Q: What does r2SCAN on HSE06 geometries give for the Sn–vacancy pair in diamond cubic silicon (charge +1, spin 1/2, about C2h symmetry, nucleus: Sn with 6 Si at 2.87 to 2.89 Å, part of the defect, 2.87 Å from the atom with the most spin) (remark: sensitive to the k-mesh)?
A: The integrated spin magnetization in the atom's Voronoi volume is -0.020 electrons.